Calculated properties

Formula, Space group, System, Method, Remark, Result
HfO2, Pca21, "(La_{Hf} + N_{O}) complex, ground-state configuration in each charge state", HSE06, not checked against measurements, "defect relaxation volume in charge state +2 at EF = E_VBM 15.8 Å^3; trace of the relaxation volume tensor for q = +2, EF at the CBM 18.6 Å^3; rate of change of the formation energy with equibiaxial tensile strain in (001), charge +2, Fermi level at the top of the valence band -209 meV/%; slope of defect formation energy vs. tensile strain, uniaxial stress along [100], charge +2, Fermi level at the valence band edge -128 meV/%"
the gas-phase ligand exchange Ir(Me-amd)(CO)2 + Si2H6 → IrH(CO)2 + CH3NC(CH3)N(CH3)SiH2SiH3, -, "Me-amd: N,N'-dimethylacetamidinate", r2SCAN-D4//ωB97X-D3(BJ), not checked against measurements, relative enthalpy ΔH of the singlet TS in step 2 of 2 at 298 K (separated reactants as zero) 45.4 kJ mol⁻¹
"SiH3CH3(ads) → SiH2CH3(ads) + H(ads) on MoSi2(112) (tetragonal, Si termination, Br precoverage 6.5 nm⁻²)", -, surface cell area 1.24 nm², harmonic transition-state theory on r2SCAN+rVV10//rev-vdW-DF2, "the same calculation in rev-vdW-DF2 missed its lab check on clean surfaces' barriers; the layer has a lower arrangement that the search missed; the surface itself rearranges; the layer rearranges into a higher form than its reference, and a lower one may exist", "base-10 logarithm of the reaction probability per incident gas molecule at 300 °C, if not blocked by the layer -11.3"
silicon (space group Fd-3m) substitutionally doped with vanadium to 3.9×10²⁰ atoms/cm³ (0.781 atomic percent), -, "periodically repeated neutral impurity with -43m point symmetry, at the pure host's r2SCAN lattice constants", r2SCAN, not checked against measurements, average V nearest-neighbor distance 2.446 angstrom; distance of V from the ideal lattice position 0.00 angstrom; net magnetisation per impurity atom 2.73 μ_B; mean NN distance dNN of the replaced atom (undoped host) 2.357 angstrom
Rh(CH2CHCH2)(CO)(ads) → Rh(CO)(ads) + CH2CHCH2(ads) on Rh(100), -, -, optB88-vdW//rev-vdW-DF2, this method puts whole depositions too far uphill, energy of reaction with all species adsorbed separately 0.01 eV
F-terminated m-ZrO2(-111) (18.0 F nm⁻²), -, "ligand transfer F* + SiHCl(CH3)2 → H* + SiFCl(CH3)2, which hands H to a top Zr atom (originally bonded to 5 F and 3 O), 1.33 nm² surface cell", transition-state theory on rev-vdW-DF2//r2SCAN+rVV10, "r2SCAN+rVV10 missed its lab check on barriers; the products lie above the transition state; the starting site has a lower form; the surface is metastable, as it has a lower form", "log10 of the rate per vacant site in s⁻¹ for barrier crossing from the gas phase, 1 Torr and 150 °C -8.1; log10 of the rate per vacant site in s⁻¹ for barrier crossing from the gas phase, 1 Torr and 250 °C -6.7; log10 of the rate per vacant site in s⁻¹ for barrier crossing from the gas phase, 1 Torr and 350 °C -5.7; log10 of the first-order rate constant in s⁻¹ for reaction of the adsorbed reactant at 150 °C -1.2; log10 of the first-order rate constant in s⁻¹ for reaction of the adsorbed reactant at 250 °C 1.2; log10 of the first-order rate constant in s⁻¹ for reaction of the adsorbed reactant at 350 °C 2.9"
alpha-quartz SiO2, P3221, "(N_{O} + S_{O}) complex, charge 0, spin 1/2, about C1 symmetry, nucleus: Si with 3 O at 1.60 to 1.61 Å and 1 S at 2.09 Å, 4.33 Å from the atom with the most spin", PBEsol on HSE06 geometries, the isotropic part lacks core polarization, ²⁹Si Fermi contact term -1.87 MHz; axial component b of the ²⁹Si hyperfine tensor (A∥ = a + 2b) -1.31 MHz
theta-Al2O3, C2/m, "(V_{Al} + V_{O}) complex, charge -2, spin 1/2, on the Al site with 4 O at a mean 1.77 Å and the O site with 3 Al at a mean 1.83 Å, about Cs symmetry, nucleus: Al with 6 O at 1.81 to 2.08 Å, part of the defect, 7.56 Å from the atom with the most spin", HSE06, -, e²qQ/h of ²⁷Al -12.0 MHz; quadrupole asymmetry parameter 0.53; net spin within the atom's Voronoi cell 0.000 electrons
substitutional Rh at the Co site 0.1 Å below the Co/Si-terminated CoSi(100) surface, -, -, BEEF-vdW on rescaled rev-vdW-DF2 geometries, the same calculation in rev-vdW-DF2 missed its lab check on pure metals; the clean slab may be magnetic, "Rh-for-Co substitutional energy E_subst (reference states: pure solid Rh, pure ferromagnetic solid Co) -0.81 eV"
amorphous oxide with a metal composition of In:Ga:Zn = 1:1:2, -, "Zn atom (neighbours O at 2.02, 2.07, 2.09, 2.09 and 2.31 Å; nearest metal Zn at 2.79 Å), defect-free quenched configuration #8", HSE06 ΔSCF on r2SCAN geometries, not checked against measurements; a learned potential made the glass, XPS chemical shift ΔEb of the Zn 2p level relative to its mean in the defect-free film 0.16 eV
Si-for-Ta substitution in amorphous TaN, -, mean of the per-site values, r2SCAN, not checked against measurements; a learned potential made the glass; only 2 sites gave a value; sites were chosen for an easy hop of the host's atom, "binding energy of the solute–V_Ta pair at neighbouring sites (positive = bound) 0.28 eV; ΔQ relative to Ta self-diffusion (ΔEm − Eb, vacancy mechanism, Eb > 0 for attraction) -1.29 eV"
reaction Mo(cyclo[C(CH2)CHCHCHCHCH])(PhMe)* → Mo(PhMe)* + cyclo[C(CH2)CHCHCHCHCH]* on Mo(110), -, -, optB88-vdW//rev-vdW-DF2, "the same calculation in rev-vdW-DF2 missed its lab check; an adsorbate's ring lies on the surface, and has nearly left its metal", Ea from the adsorbed reactant 0.50 eV
a shorted capacitor of polar (Pca21) Hf0.5Zr0.5O2 (111) between Pt(111) electrodes, -, "6 cation planes thick, ordered alloy, fcc Pt strained to fit the film, abrupt single-domain model, polarization counted from cubic fluorite, with 1 O added for each outermost cation at its top interface, polarized toward the top interface, planes counted from the interface that the polarization points away from", r2SCAN+rVV10, not checked against measurements; an electrode reconstructed, DOS at the Fermi level in cation layer 1 0.026 per eV per cation; DOS at the Fermi level in cation layer 2 0.0017 per eV per cation; DOS at the Fermi level in cation layer 3 9.4e-05 per eV per cation; DOS at the Fermi level in cation layer 4 5.9e-05 per eV per cation; DOS at the Fermi level in cation layer 5 0.00093 per eV per cation; DOS at the Fermi level in cation layer 6 0.016 per eV per cation
rhombohedral perovskite LaAlO3, -, "Bi on Al's site, in its lowest form at each charge", r2SCAN, not checked against measurements, (2+/0) transition level above the valence band 2.21 eV
one Ar atom on free-standing graphene with a divacancy rebuilt as three pentagons and three heptagons, -, saddle-point configuration for penetration, r2SCAN+rVV10, bonds of the sheet break open; the path crosses beside the opening, "absolute height relative to the sheet midplane 0.82 angstrom; lateral distance from the defect center 3.47 angstrom; AIM atomic charge q(Ar) 0.08 e; distance from the guest Ar to the nearest C atom in the sheet 1.63 angstrom; in-plane dilation Δr of the opening, as the mean displacement of the closest atoms away from the guest 0.76 angstrom; largest sheet-atom displacement 1.92 angstrom"
amorphous In-Ga oxide (In:Ga = 1:2), -, "O atom (bonded to 1 In and 2 Ga; 3.72 Å from the defect) at interstitial H (charge +1; as a hydroxyl; nearest metals Ga at 2.3 Å, In at 2.6 Å, In at 2.6 Å, Ga at 2.7 Å and Ga at 2.7 Å)", r2SCAN, such values missed their lab check; a learned potential made the glass, C_Q(¹⁷O) 4.51 MHz; η (EFG) 0.59